| Crystal | Case | Theory | Remark | Result |
|---|---|---|---|---|
| low-density amorphous structure of InGaZnO₄ at 4.75 grams per cubic centimetre | O atom (neighbours Ga at 1.87 Å (which has 4 O), In at 2.11 Å (4 O), In at 2.13 Å (5 O); 3.18 Å from the defect) at an O vacancy (charge +1; the missing O was bonded to 3 In and 1 Ga; nearest metals In at 2.0 Å, In at 2.3 Å, In at 2.5 Å, Ga at 2.7 Å and Zn at 3.5 Å) | HSE06 on r2SCAN geometries | a learned potential made the glass; this form is never the stable one in HSE06 | site-projected s spin magnetisation (PAW sphere) 0.005 electrons; atomic p spin population (PAW sphere) 0.064 electrons |
| Ga₂O₃ in the amorphous phase | Ga atom (neighbours O at 1.87, 1.89, 1.94, 1.98 and 2.17 Å; nearest metal Ga at 2.83 Å; 1.9 Å from the defect) at an O vacancy (charge +1; the missing O was bonded to 3 Ga; nearest metals Ga at 1.8 Å, Ga at 1.9 Å, Ga at 2.2 Å, Ga at 3.4 Å and Ga at 3.5 Å) | r2SCAN | a learned potential made the glass; this form is never the stable one in HSE06 | site-projected s spin magnetisation (PAW sphere) 0.010 electrons; atomic p spin population (PAW sphere) 0.015 electrons; d contribution to the atomic spin moment inside the PAW sphere 0.008 electrons |
| gallium zinc oxide (amorphous, 5 Ga per 1 Zn) | Zn atom (neighbours O at 1.93, 1.94 and 1.97 Å; nearest metal Ga at 2.95 Å; 2.34 Å from the defect) at an O vacancy (charge +1; the missing O was bonded to 2 Ga and 1 Zn; nearest metals Ga at 1.5 Å, Zn at 2.3 Å, Ga at 2.4 Å, Ga at 3.0 Å and Zn at 3.5 Å) | HSE06 on r2SCAN geometries | a learned potential made the glass; this form is never the stable one in HSE06 | site-projected s spin magnetisation (PAW sphere) 0.007 electrons; atomic p spin population (PAW sphere) 0.011 electrons; d contribution to the atomic spin moment inside the PAW sphere 0.005 electrons |
| amorphous In-Ga-Zn-O (In:Ga:Zn = 1:4:1) | Ga atom (neighbours O at 1.85, 1.88, 1.89 and 1.96 Å; nearest metal Ga at 2.93 Å; 5.03 Å from the defect) at an O vacancy holding two H (charge +1; as H2; the missing O was bonded to 3 Ga; nearest metals Ga at 1.9 Å, Ga at 2.4 Å, Ga at 2.8 Å, Ga at 3.0 Å and Ga at 3.2 Å) | LAK on r2SCAN geometries | a learned potential made the glass; this form is never the stable one in HSE06 | site-projected s spin magnetisation (PAW sphere) 0.003 electrons; atomic p spin population (PAW sphere) 0.002 electrons; d contribution to the atomic spin moment inside the PAW sphere 0.000 electrons |